DFT results

At the r²SCAN level, Pt_Si in linzhiite (FeSi2) (1 of 16 replaced) shows a density of states within about 0.4 eV of the Fermi level of 0.297 states/eV per atom.

According to HISS, the (11-20) surface of Ga4BAs3Sb2 [R3m] (6.0 Å film) has a computed smallest direct gap of 0.784 eV.